Relaxed structures from a DFT study of interstitial H near the interface of GeO2 on Ge(111)

They can include metastable forms and reference structures, such as a clean host or a free molecule. Learned potentials proposed many of the starting structures, and made any amorphous part.

A periodic cell (Ge119H5O64, charge -1), relaxed in r2SCAN:
188
Lattice="12.0419 0 0 -2.007 10.4286 0 0.332 0.7601 27.855" pbc="T T T"
Ge 4.24 0.214 0.757
Ge 11.933 0.341 0.938
Ge 6.215 3.705 0.86
Ge 4.131 7.243 0.869
Ge 2.112 3.639 0.952
Ge 0.01 7.179 0.961
Ge 8.173 0.255 1.13
Ge 10.101 3.793 1.136
Ge 8.198 7.314 1.196
Ge 0.044 9.592 1.452
Ge 4.174 2.534 1.631
Ge 2.111 6.046 1.593
Ge 6.123 6.063 1.625
Ge 0.073 2.61 1.826
Ge 4.119 9.497 1.788
Ge 8.121 2.586 1.871
Ge 10.125 6.073 1.979
Ge 8.112 9.57 2.035
Ge 0.087 9.577 4.04
Ge 4.142 2.564 4.127
Ge 2.098 6.061 4.092
Ge 6.121 6.058 4.127
Ge 4.12 9.542 4.236
Ge 0.103 2.605 4.267
Ge 8.114 2.613 4.309
Ge 10.134 6.069 4.388
Ge 8.132 9.564 4.429
Ge 4.098 4.899 4.944
Ge 2.118 1.427 5.003
Ge 2.066 8.384 4.958
Ge 6.104 1.429 5.067
Ge 10.13 1.48 5.128
Ge 0.135 4.92 5.078
Ge 8.076 4.937 5.109
Ge 6.094 8.346 5.072
Ge 10.174 8.415 5.105
Ge 4.089 4.909 7.418
Ge 2.106 1.439 7.491
Ge 6.108 1.452 7.518
Ge 0.126 4.924 7.526
Ge 2.076 8.392 7.453
Ge 6.095 8.373 7.523
Ge 10.125 1.49 7.561
Ge 8.08 4.952 7.562
Ge 10.144 8.412 7.569
Ge 4.102 0.279 8.307
Ge 8.118 0.278 8.31
Ge 2.121 3.757 8.349
Ge 6.055 3.775 8.332
Ge 10.117 3.825 8.337
Ge 4.069 7.206 8.293
Ge 12.119 0.31 8.355
Ge 0.099 7.231 8.36
Ge 8.097 7.266 8.408
Ge 8.129 0.296 10.757
Ge 12.104 0.327 10.811
Ge 2.129 3.775 10.832
Ge 6.041 3.784 10.789
Ge 10.106 3.858 10.781
Ge 0.091 7.231 10.813
Ge 4.08 7.202 10.759
Ge 2.114 10.717 10.761
Ge 8.073 7.279 10.9
Ge 8.079 2.643 11.469
Ge 4.121 9.522 11.522
Ge 0.083 9.574 11.517
Ge 0.057 2.674 11.564
Ge 4.095 2.56 11.719
Ge 2.094 6.095 11.706
Ge 6.037 6.068 11.713
Ge 10.099 6.159 11.711
Ge 8.088 9.613 11.736
Ge 8.08 2.696 13.869
Ge 0.073 9.574 13.925
Ge 0.051 2.699 13.995
Ge 4.168 9.507 13.952
Ge 4.093 2.503 14.236
Ge 6.012 6.002 14.221
Ge 2.048 6.147 14.203
Ge 10.079 6.174 14.195
Ge 8.072 9.65 14.254
Ge 1.943 1.405 14.785
Ge 6.241 1.357 14.761
Ge 10.033 1.653 14.812
Ge 8.084 4.918 14.834
Ge 2.102 8.57 14.801
Ge 0.024 4.964 14.924
Ge 10.155 8.559 14.937
Ge 6.099 8.332 14.959
Ge 3.923 4.789 15.069
O 6.931 0.829 16.326
H 8.171 4.747 16.339
O 9.823 2.417 16.414
O 1.411 1.298 16.488
O 2.24 9.158 16.507
O 3.503 4.161 16.695
O 6.267 8.205 16.744
O 10.471 8.924 16.662
Ge 0.163 5.402 17.326
O 0.991 6.957 17.254
O 3.819 7.017 17.381
Ge -1.333 10.463 17.475
O 5.999 5.418 17.594
Ge 2.347 7.91 17.741
Ge 5.501 7.087 17.862
O 11.134 0.564 17.991
Ge 6.93 1.196 18.027
O 10.669 5.846 18.032
Ge 10.015 1.939 18.098
O 6 2.672 18.178
Ge 2.863 3.932 18.295
O 1.187 4.407 18.351
O 8.34 3.956 18.51
O 8.548 1.161 18.673
Ge 6.643 4.225 18.705
O 3.125 2.281 18.75
O -0.186 10.169 18.765
O 4.163 10.254 18.79
H 0.62 2.267 18.909
O 10.641 3.336 18.985
Ge 9.601 5.034 19.174
O 8.288 6.374 19.197
O 2.338 8.332 19.427
O 3.622 4.925 19.536
O 5.821 7.567 19.506
Ge 2.536 0.99 19.798
Ge 3.17 9.72 20.109
Ge 7.454 7.474 20.221
O 8.157 9.073 20.168
Ge 0.069 2.414 20.306
O 6.199 4.34 20.405
O 1.976 10.87 20.604
O 10.643 1.487 20.723
O 9.971 5.268 20.874
O 1.414 1.421 21.036
Ge 4.544 4.536 20.96
O 0.357 3.852 21.272
Ge 8.204 10.355 21.34
O 4.106 9.339 21.517
O 0.334 6.66 21.665
O 3.934 3.17 21.881
Ge 11.404 5.162 21.86
O 7.28 6.986 21.908
O 4.562 5.911 22.02
O 6.655 10.452 22.151
O 9.436 9.935 22.52
O 0.334 9.487 22.598
H 8.674 0.673 22.864
Ge 5.925 6.556 22.901
Ge 0.783 7.811 22.881
Ge 3.875 8.861 23.178
H 11.005 4.974 23.303
O 2.486 7.8 23.26
Ge 3.391 2.916 23.519
O 2.063 1.798 23.643
O 5.243 7.927 23.741
Ge 0.05 10.517 23.994
O 6.426 5.349 24.111
O 2.843 4.437 24.205
Ge 9.149 9.815 24.212
O -0.124 7.406 24.333
O 3.941 10.226 24.285
O 8.568 8.205 24.515
O 4.686 2.313 24.556
O 8.031 11.021 24.812
O -1.349 10.128 24.944
O 1.3 10.225 25.2
Ge 4.8 0.696 25.25
O 9.897 3.166 25.757
Ge 2.951 5.048 25.827
Ge 6.194 5.457 25.841
O 9.279 5.872 25.839
Ge 0.438 6.755 25.828
O -0.116 5.101 25.966
O 2.173 6.609 25.954
Ge 8.465 7.395 26.034
Ge 10.129 1.517 26.289
O 4.542 5.48 26.367
O 6.792 7.014 26.384
Ge 10.326 4.659 26.574
O 5.227 0.865 26.932
O 6.899 4.27 26.939
O 11.671 1.395 27.123
O 2.361 3.956 27.058
O -0.129 7.797 27.093
O 8.75 0.965 27.215
H 4.447 8.158 27.208
O 8.934 8.453 27.331

A periodic cell (Ge119H5O64, charge +1), relaxed in r2SCAN:
188
Lattice="12.0419 0 0 -2.007 10.4286 0 0.332 0.7601 27.855" pbc="T T T"
Ge 4.219 0.211 0.81
Ge 6.194 3.695 0.808
Ge 2.098 3.634 0.947
Ge 4.114 7.235 0.864
Ge 11.926 0.31 0.991
Ge -0.011 7.165 0.972
Ge 10.109 3.764 1.131
Ge 8.145 0.248 1.178
Ge 8.18 7.286 1.202
Ge 0.032 9.567 1.481
Ge 4.161 2.535 1.626
Ge 2.096 6.035 1.589
Ge 6.102 6.041 1.611
Ge 0.074 2.587 1.836
Ge 4.1 9.476 1.807
Ge 8.102 2.588 1.852
Ge 10.11 6.044 1.976
Ge 8.089 9.539 2.049
Ge 4.135 2.545 4.12
Ge 2.089 6.033 4.087
Ge 6.11 6.024 4.115
Ge 0.081 9.542 4.054
Ge 4.107 9.509 4.245
Ge 0.097 2.571 4.27
Ge 8.103 2.594 4.289
Ge 10.127 6.034 4.384
Ge 8.117 9.522 4.436
Ge 4.089 4.872 4.936
Ge 2.116 1.398 4.991
Ge 6.099 1.402 5.046
Ge 2.059 8.348 4.959
Ge 10.113 1.444 5.102
Ge 0.129 4.885 5.063
Ge 8.067 4.906 5.097
Ge 6.079 8.306 5.066
Ge 10.165 8.378 5.099
Ge 4.086 4.87 7.409
Ge 2.076 8.344 7.447
Ge 2.112 1.398 7.472
Ge 6.11 1.412 7.494
Ge 10.113 1.436 7.532
Ge 0.124 4.873 7.505
Ge 8.079 4.902 7.546
Ge 6.083 8.321 7.515
Ge 10.142 8.365 7.56
Ge 4.11 0.236 8.278
Ge 12.119 0.273 8.314
Ge 2.119 3.712 8.325
Ge 6.053 3.732 8.31
Ge 10.118 3.763 8.302
Ge 0.098 7.176 8.33
Ge 4.063 7.158 8.295
Ge 6.1 10.654 8.293
Ge 8.091 7.214 8.374
Ge 10.114 3.769 10.741
Ge 2.133 10.662 10.729
Ge 6.112 10.656 10.742
Ge 2.131 3.725 10.806
Ge 6.048 3.734 10.767
Ge 4.079 7.143 10.766
Ge 0.096 7.158 10.775
Ge 10.106 10.709 10.765
Ge 8.069 7.208 10.852
Ge 8.079 2.578 11.435
Ge 0.094 9.513 11.422
Ge 4.113 9.457 11.539
Ge 0.077 2.617 11.557
Ge 10.097 6.067 11.621
Ge 4.096 2.508 11.675
Ge 2.086 6.032 11.701
Ge 6.044 6.011 11.704
Ge 8.109 9.543 11.651
Ge 8.078 2.627 13.834
Ge 0.092 9.47 13.818
Ge 0.046 2.66 14.01
Ge 4.156 9.43 13.983
Ge 10.051 6.052 14.08
Ge 8.109 9.563 14.143
Ge 4.123 2.468 14.195
Ge 6.019 5.95 14.218
Ge 2.034 6.069 14.208
Ge 1.977 1.317 14.62
Ge 6.246 1.292 14.737
Ge 10.04 1.537 14.702
Ge 8.077 4.832 14.834
Ge 10.173 8.403 14.765
Ge 2.072 8.477 14.821
Ge 6.149 8.302 14.915
Ge -0.017 4.946 14.957
Ge 3.943 4.75 15.058
O 6.895 0.78 16.332
H 8.245 4.658 16.338
O 9.878 2.177 16.377
O 1.545 0.959 16.49
O -1.356 8.539 16.517
O 1.911 8.966 16.561
O 6.488 8.298 16.688
O 3.751 4.26 16.78
H 2.165 1.434 17.14
O 4.008 7.285 17.281
Ge 0.192 5.273 17.402
Ge -1.31 10.004 17.42
O 6.22 5.621 17.71
O 1.473 6.435 17.672
O 9.085 10.44 17.733
Ge 5.656 7.277 17.837
Ge 2.437 7.851 17.811
Ge 10.131 1.474 17.938
Ge 6.974 1.269 17.988
O 6.276 2.869 18.049
O 1.108 3.885 18.044
Ge 2.842 3.843 18.19
O 2.981 2.051 18.353
O 10.89 5.853 18.365
O 8.581 1.151 18.662
O 11.049 2.632 18.845
Ge 6.787 4.363 18.781
O -0.231 9.949 18.778
O 4.014 10.516 18.816
O 8.527 4.391 18.874
O 8.538 7.205 19.269
Ge 9.509 5.746 19.408
O 5.807 7.835 19.479
O 2.411 8.401 19.461
Ge 2.413 0.934 19.632
O 3.462 4.717 19.562
Ge 3.103 9.863 20.13
Ge 7.35 7.957 20.322
O 6.16 4.383 20.412
O 7.736 9.652 20.378
Ge 11.736 2.55 20.454
O 1.123 1.552 20.589
O 1.786 10.936 20.576
O 0.236 4.103 20.988
Ge 4.505 4.566 20.956
O 9.902 5.582 21.085
O 10.417 1.909 21.395
O 4.069 9.612 21.537
O 0.394 6.786 21.67
Ge 7.912 10.703 21.761
O 3.985 3.212 21.922
Ge -0.61 5.347 21.91
O 4.513 6.031 21.891
O 7.217 7.132 21.861
O 0.242 9.574 22.58
O 9.272 10.003 22.607
O 6.41 10.746 22.631
Ge 5.854 6.641 22.851
Ge 0.798 7.941 22.904
O 2.502 7.981 23.232
Ge 3.889 9.043 23.187
H 11.188 4.966 23.346
O 2.066 1.848 23.45
Ge 3.387 2.988 23.546
H 6.558 11.029 23.547
O 5.232 8.042 23.675
O 6.321 5.4 24.026
Ge 0.046 10.615 23.984
O 2.781 4.496 24.189
O -0.12 7.492 24.327
Ge 9.182 9.793 24.323
O 3.975 10.356 24.341
O 8.744 8.133 24.53
O 4.631 2.413 24.643
O -1.328 10.258 24.972
O 7.983 10.893 24.959
O 1.31 10.308 25.154
Ge 4.801 0.785 25.303
O 9.964 3.118 25.741
Ge 2.912 5.101 25.823
Ge 6.155 5.479 25.783
Ge 0.409 6.797 25.823
O -0.144 5.139 25.884
O 9.211 5.776 25.87
O 2.144 6.666 25.927
Ge 8.481 7.34 26.045
O 4.51 5.541 26.321
O 6.776 7.037 26.288
Ge 10.118 1.493 26.368
Ge 10.348 4.622 26.566
O 6.835 4.272 26.874
O 5.207 0.89 26.98
O 2.328 3.996 27.04
O -0.169 7.809 27.101
O 11.666 1.347 27.172
H 4.431 8.163 27.205
O 8.701 1.009 27.261
O 8.925 8.411 27.335

A periodic cell (Ge119H5O64, net moment 1 μB), relaxed in r2SCAN:
188
Lattice="12.0419 0 0 -2.007 10.4286 0 0.332 0.7601 27.855" pbc="T T T"
Ge 4.231 0.171 0.824
Ge 6.209 3.67 0.786
Ge 2.118 3.597 0.927
Ge 4.127 7.205 0.867
Ge 11.938 0.278 0.994
Ge 0.007 7.129 0.974
Ge 10.118 3.729 1.125
Ge 8.146 0.219 1.183
Ge 8.197 7.255 1.19
Ge 0.048 9.531 1.482
Ge 4.181 2.503 1.617
Ge 2.113 5.994 1.587
Ge 6.118 6.011 1.609
Ge 0.092 2.557 1.826
Ge 8.108 2.558 1.849
Ge 4.109 9.439 1.823
Ge 10.123 6.01 1.973
Ge 8.097 9.507 2.042
Ge 0.09 9.521 4.042
Ge 4.143 2.524 4.111
Ge 2.094 6.002 4.084
Ge 6.119 6 4.115
Ge 0.106 2.548 4.261
Ge 8.107 2.568 4.284
Ge 4.115 9.481 4.252
Ge 10.13 6.008 4.381
Ge 8.127 9.496 4.428
Ge 4.098 4.848 4.935
Ge 2.127 1.373 4.979
Ge 6.104 1.376 5.04
Ge 2.066 8.319 4.952
Ge 10.121 1.417 5.089
Ge 0.132 4.858 5.065
Ge 8.074 4.876 5.098
Ge 6.09 8.284 5.066
Ge 10.181 8.354 5.087
Ge 4.086 4.846 7.409
Ge 2.078 8.319 7.441
Ge 2.114 1.376 7.46
Ge 6.109 1.39 7.487
Ge 10.113 1.411 7.52
Ge 0.118 4.846 7.511
Ge 8.079 4.877 7.547
Ge 6.088 8.297 7.512
Ge 10.145 8.344 7.544
Ge 12.122 0.251 8.3
Ge 2.118 3.685 8.327
Ge 6.051 3.705 8.316
Ge 10.112 3.729 8.315
Ge 4.066 7.134 8.294
Ge 0.1 7.153 8.324
Ge 2.103 10.64 8.27
Ge 6.1 10.633 8.288
Ge 8.102 7.192 8.36
Ge 2.119 10.646 10.721
Ge 6.105 10.637 10.739
Ge 2.125 3.696 10.81
Ge 6.026 3.71 10.776
Ge 10.095 3.733 10.761
Ge 0.094 7.134 10.767
Ge 4.081 7.117 10.764
Ge 8.064 7.19 10.831
Ge 10.101 10.699 10.751
Ge 0.082 9.492 11.402
Ge 8.048 2.549 11.468
Ge 4.102 9.434 11.514
Ge 0.074 2.6 11.581
Ge 10.092 6.044 11.593
Ge 8.115 9.522 11.62
Ge 4.083 2.486 11.703
Ge 2.087 6.002 11.689
Ge 6.052 5.986 11.706
Ge 0.076 9.47 13.792
Ge 8.028 2.591 13.882
Ge 0.046 2.656 14.039
Ge 10.028 6.043 14.037
Ge 4.14 9.414 13.95
Ge 8.119 9.557 14.095
Ge 4.061 2.444 14.227
Ge 6.002 5.939 14.215
Ge 2.05 6.034 14.189
Ge 1.93 1.272 14.729
Ge 10.029 1.525 14.673
Ge 10.169 8.378 14.728
Ge 6.168 1.248 14.772
Ge 8.071 4.826 14.824
Ge 6.154 8.307 14.849
Ge 2.051 8.439 14.76
Ge -0.03 4.977 14.939
Ge 3.952 4.727 15.121
H 8.29 4.706 16.327
O 6.55 0.595 16.424
O 9.794 2.108 16.365
O 1.544 0.929 16.521
O 10.673 8.488 16.484
O 1.816 8.873 16.516
O 6.5 8.389 16.629
O 3.744 4.225 16.882
O 4.038 7.325 17.225
Ge -1.311 9.999 17.329
Ge 0.168 5.375 17.405
H 2.376 1.635 17.546
O 6.583 3.023 17.655
O 6.257 5.73 17.675
O 9.059 10.356 17.685
Ge 5.685 7.377 17.784
Ge 2.461 7.85 17.771
Ge 6.934 1.336 17.939
Ge 10.085 1.358 17.895
O 1.595 6.35 17.86
O 0.987 3.883 17.999
Ge 2.704 3.933 18.22
O 2.815 2.024 18.405
O 10.946 5.985 18.461
O 8.521 0.989 18.575
Ge 6.85 4.42 18.65
O 10.953 2.531 18.837
O -0.349 9.879 18.796
O 8.567 4.513 18.92
O 5.839 0.774 19.155
O 8.54 7.333 19.248
O 2.55 8.573 19.347
Ge 9.519 5.888 19.437
O 5.801 7.962 19.423
Ge 2.236 0.822 19.709
O 3.273 4.576 19.721
O 6.101 4.21 20.215
Ge 3.061 10.032 20.15
Ge 7.33 8.043 20.298
Ge 11.606 2.543 20.448
O 7.699 9.735 20.422
O 0.986 1.532 20.642
O 1.604 10.878 20.666
O 0.114 4.118 20.899
Ge 4.531 4.466 20.925
O 9.879 5.749 21.129
O 10.307 1.971 21.46
O 4.023 9.676 21.54
O 0.44 6.757 21.675
O 4.579 5.967 21.801
O 7.208 7.132 21.792
Ge 7.858 10.75 21.829
Ge -0.634 5.365 21.895
O 4.162 3.134 21.983
O 0.192 9.527 22.606
O 9.257 10.064 22.624
O 6.37 10.729 22.72
Ge 5.868 6.613 22.801
Ge 0.805 7.913 22.918
O 2.511 7.976 23.222
Ge 3.894 9.042 23.166
H 11.191 4.938 23.323
O 2.134 1.824 23.436
Ge 3.464 2.949 23.567
O 5.231 8.015 23.608
H 6.532 10.945 23.652
O 6.344 5.387 23.987
Ge 0.068 10.6 23.992
O 2.847 4.47 24.167
O -0.108 7.441 24.333
Ge 9.205 9.794 24.333
O 4.003 10.313 24.361
O 8.817 8.118 24.509
O 4.663 2.377 24.71
O -1.315 10.292 24.983
O 7.973 10.838 24.996
O 1.337 10.265 25.146
Ge 4.831 0.734 25.331
O 9.975 3.086 25.722
Ge 2.953 5.076 25.806
Ge 6.19 5.471 25.75
O 9.251 5.754 25.837
Ge 0.428 6.745 25.828
O -0.118 5.087 25.888
O 2.165 6.63 25.902
Ge 8.527 7.32 26.021
O 6.815 7.034 26.23
O 4.546 5.551 26.286
Ge 10.115 1.472 26.381
Ge 10.361 4.586 26.56
O 6.864 4.265 26.844
O 5.245 0.806 27
O 2.381 3.957 27.01
O -0.147 7.766 27.097
O 11.664 1.331 27.177
H 4.449 8.139 27.207
O 8.685 1.008 27.26
O 8.955 8.383 27.321

A periodic cell (Ge119H5O64, charge -1), relaxed in r2SCAN:
188
Lattice="12.0419 0 0 -2.007 10.4286 0 0.332 0.7601 27.855" pbc="T T T"
Ge 4.18 0.187 0.781
Ge 6.164 3.659 0.797
Ge 4.085 7.198 0.842
Ge 2.07 3.597 0.92
Ge 11.894 0.272 0.968
Ge -0.034 7.132 0.967
Ge 10.075 3.721 1.11
Ge 8.115 0.214 1.16
Ge 8.156 7.247 1.181
Ge 0.004 9.533 1.471
Ge 4.13 2.502 1.617
Ge 2.071 5.995 1.577
Ge 6.076 6.006 1.592
Ge 0.046 2.548 1.816
Ge 8.07 2.549 1.844
Ge 4.063 9.444 1.777
Ge 10.084 5.999 1.958
Ge 8.059 9.499 2.029
Ge 0.058 9.496 4.039
Ge 4.11 2.503 4.108
Ge 2.067 5.986 4.075
Ge 6.085 5.982 4.093
Ge 4.078 9.467 4.219
Ge 0.075 2.524 4.253
Ge 8.076 2.545 4.279
Ge 10.102 5.977 4.362
Ge 8.094 9.475 4.415
Ge 4.069 4.83 4.927
Ge 2.096 1.349 4.98
Ge 6.07 1.355 5.038
Ge 2.037 8.302 4.95
Ge 6.051 8.264 5.044
Ge 10.091 1.394 5.09
Ge 0.107 4.836 5.056
Ge 8.037 4.858 5.08
Ge 10.142 8.32 5.071
Ge 4.073 4.822 7.398
Ge 2.06 8.291 7.441
Ge 2.097 1.339 7.458
Ge 6.084 1.359 7.488
Ge 10.096 1.378 7.52
Ge 0.106 4.817 7.499
Ge 8.05 4.846 7.524
Ge 6.062 8.272 7.49
Ge 10.124 8.291 7.523
Ge 2.112 3.655 8.309
Ge 6.031 3.676 8.317
Ge 10.088 3.71 8.281
Ge 0.083 7.121 8.327
Ge 4.051 7.109 8.294
Ge 8.067 7.157 8.349
Ge 2.083 10.607 8.289
Ge 6.077 10.601 8.282
Ge 10.1 10.619 8.274
Ge 10.086 3.718 10.715
Ge 2.112 10.601 10.745
Ge 6.089 10.597 10.73
Ge 10.101 10.608 10.709
Ge 2.129 3.655 10.783
Ge 6.023 3.67 10.779
Ge 0.082 7.095 10.773
Ge 4.071 7.087 10.765
Ge 8.053 7.143 10.821
Ge 0.056 2.519 11.425
Ge 8.061 2.515 11.438
Ge 0.081 9.442 11.46
Ge 10.073 6.016 11.618
Ge 4.099 9.401 11.562
Ge 8.091 9.477 11.613
Ge 4.079 2.44 11.714
Ge 2.083 5.961 11.684
Ge 6.038 5.953 11.712
Ge 0.08 2.48 13.82
Ge 8.087 2.544 13.842
Ge 0.119 9.403 13.864
Ge 4.157 9.362 14.016
Ge 10.092 5.997 14.08
Ge 8.134 9.474 14.09
Ge 4.095 2.379 14.246
Ge 2.034 5.95 14.18
Ge 6.029 5.874 14.235
Ge 10.08 1.443 14.635
Ge 1.942 1.231 14.719
Ge 6.248 1.23 14.785
Ge -0.003 4.701 14.763
Ge 8.112 4.769 14.803
Ge 2.078 8.345 14.818
Ge 10.19 8.352 14.79
Ge 6.174 8.24 14.888
Ge 3.947 4.676 15.07
O 9.931 2.079 16.298
H 8.268 4.58 16.306
O 6.878 0.736 16.395
O 1.3 1.15 16.399
O -0.105 4.492 16.504
O 10.369 8.758 16.533
O 1.911 8.805 16.55
O 6.504 8.294 16.663
O 3.79 4.27 16.788
Ge -0.283 6.247 17.175
O 4.041 7.227 17.185
Ge -1.299 10.232 17.369
O 6.319 5.635 17.648
O 1.489 6.275 17.805
Ge 5.665 7.247 17.79
Ge 2.459 7.688 17.811
Ge 10.257 1.651 17.941
Ge 7.068 1.332 18.017
O 6.366 2.927 17.99
H 1.326 3.843 18.083
O 9.208 10.629 18.112
Ge 2.818 3.857 18.192
O 3.363 2.199 18.59
O -0.065 10.024 18.595
O 8.687 1.384 18.664
O 11.197 2.868 18.779
Ge 6.839 4.403 18.773
O 11.056 5.92 18.833
O 8.567 4.475 18.933
O 4.225 10.616 19
O 8.547 7.256 19.44
O 2.587 8.361 19.412
Ge 2.553 0.968 19.523
O 3.488 4.884 19.486
O 5.753 7.744 19.458
Ge 9.531 5.8 19.586
Ge 3.177 9.836 20.12
Ge 11.837 2.571 20.383
O 6.154 4.444 20.387
Ge 7.252 7.972 20.352
O 7.465 9.693 20.358
O 1.2 1.545 20.462
O 1.791 10.79 20.592
Ge 4.477 4.618 20.875
O 0.326 4.061 21.093
O 10.473 1.909 21.257
O 9.841 5.481 21.281
O 4.097 9.507 21.561
O 0.35 6.781 21.682
Ge 7.822 10.775 21.663
O 3.96 3.247 21.85
O 4.463 6.018 21.921
O 7.132 7.197 21.922
Ge -0.593 5.294 21.951
O 9.123 9.966 22.525
O 0.142 9.564 22.571
O 6.362 10.98 22.588
Ge 5.785 6.637 22.878
Ge 0.725 7.944 22.901
Ge 3.835 9.015 23.207
O 2.413 8.007 23.299
O 2.029 1.875 23.387
H 11.322 4.931 23.41
H 8.571 0.83 23.493
Ge 3.357 3.01 23.459
O 5.139 7.994 23.767
Ge -0.023 10.649 23.934
O 6.291 5.384 24.035
O 2.753 4.5 24.162
Ge 9.095 9.791 24.238
O -0.176 7.495 24.345
O 3.906 10.349 24.344
O 8.714 8.123 24.508
O 4.584 2.425 24.583
O -1.432 10.323 24.885
O 7.905 10.868 24.937
O 1.212 10.362 25.144
Ge 4.726 0.805 25.263
O 9.941 3.094 25.717
Ge 2.89 5.074 25.801
Ge 6.127 5.46 25.781
O 9.195 5.763 25.849
Ge 0.384 6.781 25.814
O -0.16 5.12 25.911
O 2.117 6.636 25.939
Ge 8.461 7.327 26.019
Ge 10.084 1.465 26.34
O 4.483 5.509 26.331
O 6.762 7.012 26.297
Ge 10.317 4.598 26.547
O 5.137 0.92 26.944
O 6.814 4.247 26.865
O 2.311 3.956 27.014
O -0.184 7.798 27.096
O 8.667 0.997 27.244
O 11.628 1.318 27.153
H 4.398 8.123 27.182
O 8.91 8.385 27.32

A periodic cell (Ge119H5O64, charge -1), relaxed in r2SCAN:
188
Lattice="12.0419 0 0 -2.007 10.4286 0 0.332 0.7601 27.855" pbc="T T T"
Ge 4.167 0.201 0.852
Ge 11.843 0.311 0.942
Ge 2.06 3.634 0.924
Ge 6.161 3.703 0.869
Ge 4.077 7.236 0.891
Ge -0.034 7.159 1.003
Ge 10.07 3.781 1.074
Ge 8.084 0.257 1.159
Ge 8.146 7.282 1.169
Ge -0.031 9.566 1.478
Ge 4.117 2.529 1.64
Ge 2.067 6.018 1.622
Ge 6.068 6.047 1.644
Ge 0.028 2.58 1.798
Ge 4.056 9.472 1.838
Ge 8.084 2.587 1.86
Ge 10.068 6.038 1.971
Ge 8.028 9.529 2.022
Ge 4.095 2.51 4.136
Ge 2.058 5.986 4.117
Ge 6.078 5.995 4.141
Ge 0.038 9.504 4.054
Ge 0.059 2.529 4.246
Ge 8.081 2.555 4.296
Ge 4.076 9.475 4.267
Ge 10.084 5.987 4.38
Ge 8.081 9.481 4.416
Ge 2.076 1.353 4.996
Ge 4.062 4.83 4.971
Ge 2.024 8.307 4.966
Ge 6.069 1.368 5.06
Ge 10.085 1.393 5.108
Ge 0.084 4.83 5.072
Ge 8.03 4.859 5.116
Ge 6.048 8.273 5.088
Ge 10.126 8.329 5.091
Ge 4.064 4.796 7.447
Ge 2.078 1.32 7.479
Ge 6.085 1.347 7.513
Ge 10.087 1.353 7.54
Ge 0.081 4.783 7.52
Ge 2.052 8.269 7.452
Ge 6.057 8.255 7.534
Ge 10.113 8.282 7.549
Ge 8.043 4.826 7.564
Ge 2.088 3.627 8.34
Ge 10.067 3.669 8.33
Ge 0.075 7.092 8.322
Ge 4.04 7.088 8.325
Ge 2.077 10.586 8.283
Ge 6.072 10.582 8.327
Ge 10.084 10.604 8.32
Ge 6.029 3.651 8.368
Ge 8.065 7.139 8.384
Ge 2.106 10.557 10.733
Ge 2.087 3.6 10.816
Ge 6.021 3.614 10.836
Ge 10.063 3.643 10.77
Ge 0.088 7.039 10.759
Ge 4.052 7.037 10.804
Ge 6.094 10.552 10.786
Ge 10.085 10.582 10.766
Ge 8.062 7.097 10.857
Ge 0.079 9.386 11.422
Ge 0.028 2.478 11.547
Ge 8.04 2.446 11.563
Ge 10.092 5.954 11.604
Ge 4.085 9.359 11.572
Ge 4.051 2.384 11.71
Ge 2.061 5.899 11.721
Ge 6.04 5.913 11.729
Ge 8.093 9.419 11.684
Ge 0.106 9.329 13.812
Ge 8.066 2.425 13.997
Ge 0.037 2.606 13.968
Ge 10.199 5.827 14.033
Ge 4.125 9.298 14.027
Ge 4.036 2.275 14.224
Ge 1.912 5.8 14.224
Ge 6.057 5.814 14.242
Ge 8.158 9.417 14.182
Ge 1.851 1.15 14.674
Ge 10.216 8.175 14.727
Ge 10.106 1.388 14.778
Ge 8.162 4.72 14.784
Ge 2.054 8.208 14.772
Ge 6.147 1.134 14.888
Ge 6.145 8.194 14.9
Ge 3.961 4.603 14.966
Ge -0.054 4.702 15.3
H 8.426 4.642 16.279
O 1.259 0.878 16.362
O 9.875 1.886 16.478
O -1.318 8.343 16.465
O 1.817 8.614 16.534
O 6.383 0.565 16.603
O 3.958 4.146 16.72
O 6.266 8.343 16.716
O 3.928 6.908 17.334
Ge -1.302 9.897 17.255
O 6.448 5.633 17.471
O 6.86 3.038 17.57
O 9.052 10.123 17.65
Ge 5.611 7.131 17.776
H 11.627 3.195 17.891
Ge 2.662 7.981 17.908
Ge 7.003 1.362 18.021
O 1.364 4.411 17.983
Ge 10.226 1.174 18.073
Ge 3.007 3.754 18.1
O 3.149 2.026 18.297
O 8.573 0.892 18.616
O 11.28 2.611 18.586
Ge 7.005 4.419 18.593
O 11.096 5.987 18.662
O -0.287 9.906 18.681
O 8.71 4.584 18.92
O 3.546 9.12 18.878
O 1.595 7.16 19.004
Ge 0.736 5.664 19.056
Ge 2.406 0.898 19.443
O 6.05 1.282 19.492
O 3.576 4.632 19.509
O 5.807 7.296 19.501
Ge 9.652 5.851 19.643
O 8.718 7.345 19.648
O 10.713 0.886 20.032
Ge 3.296 10.292 20.149
O 6.279 4.282 20.189
O 1.344 1.815 20.434
Ge 7.211 7.673 20.471
O 1.63 10.623 20.471
Ge 11.722 2.458 20.59
O 0.803 4.954 20.66
Ge 4.665 4.441 20.837
O 6.854 9.324 20.815
O 10.065 5.377 21.273
Ge 7.756 10.685 21.353
O -0.041 7.303 21.669
O 4.056 9.842 21.651
O 4.506 5.872 21.827
O 4.235 3.128 21.93
Ge -0.339 5.57 21.868
O 7.185 6.771 21.973
O 8.723 1.452 22.067
O 9.032 10.171 22.451
O 0.178 9.916 22.693
Ge 5.727 6.502 22.898
Ge 0.634 8.26 22.933
H 8.793 1.448 23.032
O 2.353 8.038 23.076
H -0.134 4.959 23.227
Ge 3.778 9.04 23.165
Ge 3.56 3.094 23.537
O 2.079 2.156 23.555
O 5.11 7.985 23.584
O 6.12 5.302 24.133
Ge -0.073 10.934 24.084
O 3.057 4.646 24.179
Ge 8.993 9.985 24.169
O -0.169 7.701 24.388
O 8.728 8.295 24.467
O 3.814 10.197 24.477
O 4.723 2.401 24.657
O -1.577 10.602 24.85
O 7.763 11.004 24.869
O 1.107 10.537 25.317
Ge 4.728 0.791 25.37
O 9.885 3.191 25.692
O -0.192 5.207 25.781
Ge 2.949 5.18 25.839
O 9.19 5.876 25.774
O 2.132 6.725 25.844
Ge 0.392 6.858 25.793
Ge 6.114 5.53 25.872
Ge 8.464 7.444 25.956
O 6.756 7.126 26.186
Ge 9.988 1.555 26.313
Ge 10.3 4.701 26.495
O 4.495 5.614 26.509
O 6.853 4.346 26.935
O 5.183 0.889 27.031
O 2.275 4.058 26.993
O 11.523 1.388 27.144
O -0.179 7.791 27.13
O 8.589 1.067 27.234
H 4.393 8.182 27.234
O 8.897 8.443 27.306
